Simulation summary

We ran HSE06 on a (121)-oriented Ca₃AsN surface (Pnma, No. 62) (4 Ca termination above Ca, from the bulk band edges) and found that its ionization potential is 2.05 eV.

When a (001)-oriented AgIn₅Te₈ surface (P4̄2m, No. 111) (half a layer of Ag termination above 2 Te, from the bulk band edges) is calculated with r2SCAN+rVV10, the ionization potential is 5.25 eV.